First-principles data

When substitutional Si on the C site near the SiO₂/4H-SiC(11-20) interface (0.3 Å into the 4H-SiC from interface 2, at a site bonded to 1 O + 3 Si) is calculated with r²SCAN (remark: one site in one model; includes a wider rearrangement of the stack; its depth differs with its charge; the same calculation in HSE06 missed its lab check), the trap energy E_T − E_V for the +2/+1 transition, with E_V of 4H-SiC is 0.66 eV.